Computed values

Formula  Space group  Case  Theory  Remark  Result
Na2AuSn3  P63/mmc  W dopant on a Na site (W_Na) (6-fold site), 1 in every 8 substituted  LDA  doubtful: it includes the strain energy of another functional's geometry  energy of substitution 4.7 eV
NbW3Mo2C3  P3m1  Ti dopant on a Nb site (Ti_Nb), 1 in every 4 substituted  PBEsol  -  mean density of states in a window of roughly ±0.4 eV centred on EF 0.426 states/eV per atom
AlN  F-43m  Zr dopant on an Al site (Zr_Al), 1 in every 27 substituted  optB88-vdW  doubtful: it includes the strain energy of another functional's geometry  energy of substitution 2.5 eV
Mg6ZnIn2  P-62m  -  rev-vdW-DF2  doubtful: it includes the strain energy of another functional's geometry  formation energy per atom -0.1 eV/atom
(10-10)-oriented SrRh2 surface  P63/mmc  14.0 Å thick  PBEsol  -  work function Φ 2.6 eV
Ag4Cu  P4/mmm  -  LDA  doubtful: it includes the strain energy of another functional's geometry  formation energy per atom 0.1 eV/atom
K2LiGaAs2  Cmce  Cd substituting for Ga, 1 in 4  r²SCAN+rVV10  -  energy of substitution 1.0 eV
Co3Cu2  R-3m  (10-11) surface, 4.3 Å film  r²SCAN+rVV10  -  mean density of states in a window of roughly ±0.2 eV centred on EF 0.669 states/eV per atom; spin polarization near EF -58.33 %; maximum local spin moment 2.043 μ_B
Ba3Ga2Ge2  Immm  (010) surface, 5.0 Å film  HSEsol  doubtful: it includes the strain energy of another functional's geometry  surface energy 0.7 J m⁻²
BaSbAs  P3m1  -  optB88-vdW  -  mean density of states in a window of roughly ±0.4 eV centred on EF 0.294 states/eV per atom
InCu7O4  C2/m  -  r²SCAN+D4  -  computed widest gap in the density of states around EF 0.535 eV; computed HOMO-LUMO gap 0.535 eV
ScIn4N5  Cm  (010) surface, 3.5 Å film  HSE06  -  computed direct gap Eg,dir 2.008 eV
AuAg5Zn6  Cmmm  -  r2SCAN  -  formation energy per atom -0.1 eV/atom
Sc3InAl2N6  Cm  neutral Al-on-Sc antisite defect (Al_Sc) (site 3 of 3), pure-element reservoirs, 36-atom supercell  LDA  doubtful: it includes the strain energy of another functional's geometry  E_form 2.3 eV
Y2Mn3NiSi4  P-4m2  -  SevenNet-l3i5 (machine-learned potential)  -  atomic volume 16 A^3/atom
BaZn3P3  Pm-3n  Mg dopant on a Zn site (Mg_Zn), 1 in every 12 substituted  r²SCAN+SOC  -  mean density of states in a window of roughly ±0.4 eV centred on EF 0.182 states/eV per atom